When Sn3SiO8 (space group P2, monoclinic) (on the lattice of Sn3GeO8) is calculated with GGA-PBEsol (remark: without LO-TO splitting), the highest Γ-point phonon frequency is 713 1/cm.